1. CuGa2S4 (P-3m1): r²SCAN-L N(E) within ~0.2 eV of EF 0.422 states/eV per atom